We ran optB88-vdW on In5PAs4 [Cm] and found that its calculated E_LUMO − E_HOMO is 0.018 eV.